| crystal | space group | case | functional | remark | result |
|---|---|---|---|---|---|
| europium(II) iodide (EuI2) | Pnma, No. 62 | (100) slab, 12.1 Å thick film | PBEsol | - | mean distance to the nearest neighbour 3.223 Å; distance between the film's outermost nuclei 9.491 Å; shortest distance between two atoms 3.172 Å |
| Ti2GaN MAX phase | - | (10-10) slab, 5.2 Å thick film | r2SCAN | - | mean distance to the nearest neighbour 2.192 Å; distance between the film's outermost nuclei 5.761 Å; shortest distance between two atoms 2.011 Å |
| VCrRuGa | F-43m, No. 216 | (110) slab, 6.3 Å thick film | PBEsol | doubtful | mean distance to the nearest neighbour 2.472 Å; distance between the film's outermost nuclei 4.690 Å; shortest distance between two atoms 2.345 Å |
| BaMo2F8 | Immm, No. 71 | (010) slab, 12.5 Å thick film | HSE06 | not the ground state | mean distance to the nearest neighbour 2.107 Å; distance between the film's outermost nuclei 10.97 Å; shortest distance between two atoms 1.997 Å |
| Sc6SiTe5 | C2/m, No. 12 | (010) slab, 18.3 Å thick film | r2SCAN | - | mean distance to the nearest neighbour 2.741 Å; distance between the film's outermost nuclei 16.84 Å; shortest distance between two atoms 2.544 Å |
| V3Mo | Cmcm, No. 63 | (110) slab, 9.8 Å thick film | r2SCAN | - | mean distance to the nearest neighbour 2.446 Å; distance between the film's outermost nuclei 8.304 Å; shortest distance between two atoms 2.282 Å |
| L10 PtHg | - | (110) slab, 12.6 Å thick film | r2SCAN | - | mean distance to the nearest neighbour 2.827 Å; distance between the film's outermost nuclei 11.15 Å; shortest distance between two atoms 2.732 Å |
| Pt4ZnAl3 | I4/mmm, No. 139 | (100) slab, 8.0 Å thick film | r2SCAN | - | mean distance to the nearest neighbour 2.566 Å; distance between the film's outermost nuclei 6.327 Å; shortest distance between two atoms 2.482 Å |
| CoPd2Ni4 | R3m, No. 160 | (11-20) slab, 6.4 Å thick film | PBEsol | - | mean distance to the nearest neighbour 2.400 Å; distance between the film's outermost nuclei 5.444 Å; shortest distance between two atoms 2.310 Å |
| LaY3S6 | P2_1/m, No. 11 | (010) slab, 6.0 Å thick film | HSE06 | - | mean distance to the nearest neighbour 2.600 Å; distance between the film's outermost nuclei 6.780 Å; shortest distance between two atoms 2.498 Å |
| Y2InP | R-3m, No. 166 | (11-20) slab, 5.8 Å thick film | r2SCAN | - | mean distance to the nearest neighbour 2.845 Å; distance between the film's outermost nuclei 4.164 Å; shortest distance between two atoms 2.724 Å |
| cubic indium phosphide | F-43m, No. 216 | (110) slab, 10.4 Å thick film | HSE06 | - | mean distance to the nearest neighbour 2.533 Å; distance between the film's outermost nuclei 8.766 Å; shortest distance between two atoms 2.509 Å |
| YZr2Ga | - | slab model of the (110) surface, roughly 8 angstroms thick, using the ordered phase's crystallographic axes, outermost zirconium atoms replaced by hafnium | PBEsol | - | mean distance to the nearest neighbour 2.819 Å; height between the outermost atoms 7.535 Å; distance from a replaced site to the nearest atom of the rest of the film 2.671 Å |
| BiTe2Br4 | P-1, No. 2 | ultrathin sheet, 1 monolayer | HSE06+D3 | - | mean distance to the nearest neighbour 2.743 Å; height between the outermost atoms 3.987 Å; lattice constant a 7.427 Å; lattice constant b 11.53 Å |
| MgTiN2 | R-3m, No. 166 | (10-10) slab, 5.2 Å thick film | r2SCAN | - | mean distance to the nearest neighbour 1.884 Å; distance between the film's outermost nuclei 6.006 Å; shortest distance between two atoms 1.738 Å |
| FePd4 | I4/m, No. 87 | (110) slab, 12.9 Å thick film | PBEsol | - | mean distance to the nearest neighbour 2.646 Å; distance between the film's outermost nuclei 11.72 Å; shortest distance between two atoms 2.599 Å |
| VRh2Ga | I4/mmm, No. 139 | (100) slab, 3.9 Å thick film | r2SCAN | - | mean distance to the nearest neighbour 2.517 Å; distance between the film's outermost nuclei 2.297 Å; shortest distance between two atoms 2.467 Å |
| PdAuSnBi | P3m1, No. 156 | (11-20) slab, 8.6 Å thick film | r2SCAN | - | mean distance to the nearest neighbour 2.740 Å; distance between the film's outermost nuclei 6.685 Å; shortest distance between two atoms 2.658 Å |
| Ba2SrS3 | P-3m1, No. 164 | (10-10) slab, 3.8 Å thick film | HSE06 | - | mean distance to the nearest neighbour 2.822 Å; distance between the film's outermost nuclei 3.010 Å; shortest distance between two atoms 2.747 Å |
| Sc6PtSe5 | C2/m | (010) surface, 5.7 Å film | r2SCAN | - | mean distance to the nearest neighbour 2.619 Å; distance between the film's outermost nuclei 4.020 Å; shortest distance between two atoms 2.481 Å |
| Y5CuGa4 | P4/mmm, No. 123 | (110) slab, 7.4 Å thick film | r2SCAN | - | mean distance to the nearest neighbour 3.017 Å; distance between the film's outermost nuclei 5.342 Å; shortest distance between two atoms 2.789 Å |
| LiSb3O4Cl2 | Amm2, No. 38 | (110) slab, 3.7 Å thick film | HSE06 | - | mean distance to the nearest neighbour 2.098 Å; distance between the film's outermost nuclei 2.732 Å; shortest distance between two atoms 1.924 Å |
| Zr4CN3 | P-3m1, No. 164 | (11-20) slab, 4.8 Å thick film | r2SCAN | - | mean distance to the nearest neighbour 2.122 Å; distance between the film's outermost nuclei 3.110 Å; shortest distance between two atoms 2.045 Å |
| RbTiSe2 | C2/c, No. 15 | (001) slab, 8.3 Å thick film | HSE06 | - | mean distance to the nearest neighbour 2.688 Å; distance between the film's outermost nuclei 6.902 Å; shortest distance between two atoms 2.296 Å |